* rock salt AlN with Sc on 29.2% of the cation sites, stress-free, one quasi-random Al34Sc14N48 cell: DFT-LDA a-axis length 4.156 Å
* C15 MgCu2: RPBE unit cell dimension a 7.1284 Å; vs experiment: a = 7.044 Å (cubic)
* perovskite SrTiO3 with 4 Ba for Sr in 8 formula units, one quasi-random cell, (001) film at 0% biaxial strain, space group Cc, pseudocubic axes a ≤ b: DFT-LDA (remark: not checked against measurements; for one orientation of the dopants) unit-cell dimension a 3.901 Å, b lattice parameter 3.901 Å, c-axis lattice constant 3.903 Å, V/f.u. 59.40 Å3, mean angle subtended at a shared anion by adjacent octahedral cations 175.9 degrees
* zinc and tantalum co-doped AlN, hexagonal BN-like polymorph with planarity enforced, 25% and 12.5% of cation sites respectively, 0 GPa, Al30Zn12Ta6N48 quasirandom supercell, single configuration: DFT-LDA (remark: not checked against measurements) a-axis length 3.333 Å, c-axis lattice parameter 4.306 Å
* layered hexagonal Al0.67Sc0.33N alloyed with Ga (50% of the cation sublattice), flat layers imposed, 0 GPa, Ga24Sc16Al8N48 quasirandom supercell, single configuration: r2SCAN+rVV10 a-axis length 3.445 Å, c-axis lattice parameter 4.478 Å
* Al (Fm-3m, #225), at a constant hydrostatic pressure of 8 GPa: GGA-PBEsol unit cell dimension a 3.909 Å; vs experiment: Al (fcc, Fm-3m) at ambient pressure: a = 4.04 Å (298 K)
* rock salt-type AlN:Yb (4.17% of cations), 0 GPa, Al46Yb2N48 quasirandom supercell, single configuration: r²SCAN (remark: not checked against measurements) a-axis length 4.083 Å
* polar orthorhombic (Pca21) HfO2 with Al on 12.5% of the cation sites, Ge on 6.25% of the cation sites and compensating vacancies on 3.12% of the O sites, stress-free, one quasi-random Hf26Al4Ge2O62 cell: DFT-LDA (remark: not checked against measurements; the polar phase is strongly distorted) a-axis length 5.151 Å, unit-cell parameter b 4.943 Å, c-axis lattice parameter 4.949 Å